Simulation summary

ordered Hf<sub>0.5</sub>Zr<sub>0.5</sub>O<sub>2</sub> (Pc), V<sub>O</sub>–V<sub>O</sub> pair, on the O site with 2 Hf + 2 Zr neighbours at a mean 2.19 Å and the O site with 2 Hf + 2 Zr neighbours at a mean 2.19 Å, net spin 1 μB at charge +1 and 0 μB at charge 0, in a metastable form at charge +1 / HISS (remark: such barriers missed their lab check, and real ones can be far lower) / height of the crossing point above the initial-state minimum in the configuration coordinate diagram, electron capture at q = +1: 0.38 eV / Marcus activation energy for electron capture by the defect in charge state +1: 0.37 eV
aqueous hydrolysis, with H<sub>3</sub>PO<sub>4</sub> assisting, of the Si-O bond joining Si(CH<sub>2</sub>Cl)(CH<sub>3</sub>)<sub>2</sub> and OSiH<sub>3</sub> in a silylated-oxide or low-k-film cluster model, 3 further explicit waters, etchant at 1 mol/L, direct path with no adduct / ωB97M-V/C-PCM//B3LYP-D4 (remark: this method missed its lab check) / Gibbs free energy barrier at 25 °C (largest rise from the reactants or any preceding minimum): 118.5 kJ mol⁻¹ / lg(k/s⁻¹) per bond from Eyring theory at 25 °C and c(etchant) = 1 mol/L: -8.0
AlN, Ti<sub>Al</sub>–H<sub>i</sub> pair, net spin 0 μB at charge 0 and 1 μB at charge -1 / DFT-HSE06 (remark: such values missed their lab check) / lattice relaxation energy in charge state 0, starting from the relaxed structure of charge state -1: 0.77 eV / HR factor, q = 0, starting at the q = -1 geometry: 8.7 / energy of the effective phonon mode at charge 0, 1D configuration coordinate for the 0/-1 transition: 81 meV / lattice relaxation energy in charge state -1, starting from the relaxed structure of charge state 0: 0.77 eV / HR factor, q = -1, starting at the q = 0 geometry: 9.0 / energy of the effective phonon mode at charge -1, 1D configuration coordinate for the 0/-1 transition: 78 meV
initially clean Ru(0001) with 7.9 Cl atoms added per nm², recoil ejection of RuCl from the surface, kick along the outward normal to the group fragment of 1 Ru and 1 Cl as a whole with ligands that it shared with its neighbours, which has 9 Ru-Ru, 2 Ru-Cl and 2 Cl-Ru bonds to the surface and whose Ru lies 2.09 Å below the highest atom, 0.76 nm² cell at 0 K, one trajectory after a recoil of 10.08 eV / r2SCAN molecular dynamics / change in potential energy ΔU at t = 14.89 fs: 1.04 eV / change in potential energy ΔU at t = 29.95 fs: 2.51 eV / change in potential energy ΔU at t = 46.34 fs: 3.61 eV / change in potential energy ΔU at t = 64.26 fs: 4.26 eV / change in potential energy ΔU at t = 82.29 fs: 4.94 eV / change in potential energy ΔU at t = 105.19 fs: 5.74 eV
cubic Y<sub>2</sub>O<sub>3</sub>, point defect Ru<sub>Y</sub>, on the 8a site with 6 O neighbours at a mean 2.28 Å, in the growth that favours it most, with chemical potentials relative to the elements of 0 eV for Ru and -6.74 eV for Y / r2SCAN with HSE06 band edges (remark: not checked against measurements) / defect formation energy at the valence band maximum (q = +2): -3.54 eV / defect formation energy at the valence band maximum (q = +1): -1.41 eV / defect formation energy at the valence band maximum (q = 0): 1.65 eV / defect formation energy at the valence band maximum (q = -1): 5.53 eV / defect formation energy at the valence band maximum (q = -2): 10.75 eV / defect formation energy at the valence band maximum (q = -3): 15.83 eV
rupture of the Si–N bond of Si(NH<sub>2</sub>)F<sub>2</sub>-N(SiH<sub>3</sub>)<sub>2</sub> (a molecular model of silicon nitride) by the HF<sub>2</sub>⁻ anion together with the NH<sub>4</sub>⁺ cation in water, 3 further explicit waters, etchant at 1 mol/L, its parts already together, associative path / PBE0-D3(BJ)/SMD//B3LYP-D4 (remark: this method missed its lab check) / free energy of the pre-reaction complex with respect to the isolated reactants at 25 °C: 27.4 kJ mol⁻¹ / ΔG for forming the first intermediate, an adduct, from the separate reactants at 25 °C: -1.0 kJ mol⁻¹ / Gibbs energy ΔG of transition state 2 (transfer of hydrogen) relative to the infinitely separated reactants at 25 °C: -1.5 kJ mol⁻¹ / relative Gibbs energy of the adduct INT2 (25 °C, separated reactants as zero): -22.4 kJ mol⁻¹ / relative Gibbs energy of the third transition state (Si-F bond formation, 25 °C, separated reactants = 0): -4.6 kJ mol⁻¹ / free energy of adduct intermediate IM3 with respect to the isolated reactants at 25 °C: -61.8 kJ mol⁻¹
cubic BN, point defect Pd<sub>B</sub>, in the growth that favours it most, with chemical potentials relative to the elements of 0 eV for Pd and -1.6 eV for B / r2SCAN with HSE06 band edges (remark: not converged with the cell's size; not checked against measurements) / defect formation energy at the valence band maximum (q = +1): 8.77 eV / defect formation energy at the valence band maximum (q = 0): 10.39 eV / defect formation energy at the valence band maximum (q = -1): 13.93 eV / defect formation energy at the valence band maximum (q = -2): 18.66 eV / ΔH<sub>f</sub> (E<sub>F</sub> = E<sub>VBM</sub> + E<sub>g</sub>/2): 10.39 eV
a-InGaZnO<sub>4</sub> (cooling rate 3 K/ps), Ga atom (bonded to 4 O; 3.42 Å from the defect) at an O vacancy (charge 0; the missing O was bonded to 2 In and 2 Zn; nearest metals In at 1.9 Å, In at 1.9 Å, Zn at 2.2 Å, Zn at 2.3 Å and Ga at 3.4 Å) / DFT-r2SCAN (remark: such values missed their lab check; a learned potential made the glass) / C_Q(⁷¹Ga): -15.9 MHz / η<sub>Q</sub>: 0.63
unpassivated (110) face of rutile-structured TiO<sub>2</sub>, ordered monolayer of the phosphonic acid C11H23O3P (R-PO(OH)2 → RPO3H* + H*, R = undec-10-enyl, H* on a surface anion) / rev-vdW-DF2 (remark: this kind of calculation missed its lab check; sensitive to the slab's thickness; at one density or more, not every molecule is bonded to the surface; at one density or more, protons moved, so the layer isn't quite the equation's product) / energetically most favorable coverage on a per-molecule basis (out of 2.61, 3.49 and 5.23): 2.61 molecules/nm²
aqueous cleavage of the Ge-O bond of Ge(GeH3)3-OH (a cluster model of germanium) by water, 3 further explicit waters, in pure water, associative path / r2SCAN-D4/SMD//B3LYP-D4 (remark: this method missed its lab check) / free energy of the pre-reaction complex with respect to the isolated reactants at 25 °C: 9.1 kJ mol⁻¹ / free energy of the adduct intermediate relative to the isolated reactants at 25 °C: 99.6 kJ mol⁻¹ / G<sub>rel</sub> of the product complex (25 °C, reference: infinitely separated reactants): 10.6 kJ mol⁻¹
Cu (Fm-3m), cleavage through a sheet of As on Cu sites in the (100) plane, 3.92 As per nm² or 1 per 4 primitive cells of the plane, neutral cell, cut between atomic planes 1.79 Å apart / DFT-r2SCAN / energy per unit area to pull the two half-crystals rigidly apart by 0.25 Å: 0.223 J m-2 / energy per unit area to pull the two half-crystals rigidly apart by 0.45 Å: 0.564 J m-2 / energy per unit area to pull the two half-crystals rigidly apart by 0.54 Å: 0.732 J m-2 / energy per unit area to pull the two half-crystals rigidly apart by 0.65 Å: 0.937 J m-2 / energy per unit area to pull the two half-crystals rigidly apart by 0.9 Å: 1.371 J m-2 / energy per unit area to pull the two half-crystals rigidly apart by 1.4 Å: 2.012 J m-2
monoclinic ZrO<sub>2</sub> (P2<sub>1</sub>/c), Cl<sub>O</sub>–V<sub>O</sub> pair, charge 0, spin 1/2, on the O site with 3 Zr at a mean 2.09 Å and the O site with 3 Zr at a mean 2.09 Å, about C1 symmetry, nucleus: Zr with 7 O at 2.06 to 2.25 Å, 3.36 Å from the atom with the most spin / DD-PBE0 on HSE06 geometries / spin density integrated over the atom's Voronoi cell: 0.020 electrons